First-principles data

| crystal | system | functional | remark | result |
|---|---|---|---|---|
| bare (0001) face of ruthenium | bis(cyclopentadienyl)cobalt adsorbed on a full inhibitor layer of (dimethylamino)trimethylsilane (bound by SiMe3(NMe2) → SiC5H14N* + ½ H2; 1.9 per nm²), 1.57 nm² surface unit cell | optB88-vdW//r2SCAN+rVV10 | not checked against measurements | molecular adsorption energy (negative if bound) -0.75 eV |
| hydroxylated hexagonal La2O3(0001), with 10.0 OH per nm² | tricarbonyl(trimethylenemethane)ruthenium adsorbed on a full inhibitor layer of aniline (bound by aniline + OH* → C6H6N* + H2O; 3.3 per nm²), 1.20 nm² cell | ωB97M-V//r2SCAN+rVV10 | not checked against measurements; includes a rearrangement of the surface; the slab has a lower form; the surface has many forms, and lower ones may exist | molecular adsorption energy (negative if bound) -0.78 eV |
| OH-terminated monoclinic HfO2(-111) (2.3 terminal and 2.3 bridging OH nm⁻²) | reaction O-H* + HfCp(NMe2)3 → O-Hf(NMe2)3* + CpH (HfCp(NMe2)3 = (cyclopentadienyl)tris(dimethylamido)hafnium), 1.31 nm² surface unit cell | optB88-vdW//r2SCAN+rVV10 | not checked against measurements | reaction energy (from the separated reactants to the separated products) -1.68 eV |
| bare TiC(100) | reaction HfCp(NMe2)3 → C11H22HfN3* + H* (by C-H scission; HfCp(NMe2)3 = (cyclopentadienyl)tris(dimethylamido)hafnium), 1.21 nm² cell, gas at 10 Pa | transition-state theory on rev-vdW-DF2//r2SCAN+rVV10 | this method missed its lab check on sticking probabilities; with estimated vibrations | log10 of the rate constant of the reaction from the adsorbed state in s⁻¹ (250 °C) 2.9 |